| crystal | symmetry | theory | E_form [eV per atom] | measured |
|---|---|---|---|---|
| SrHfO3 (strontium hafnium oxide) | Pnma | hybrid DFT (HSE06) | -3.46 | formation enthalpy -426.26 kcal/mol, or -3.6969 eV/atom (298 K) |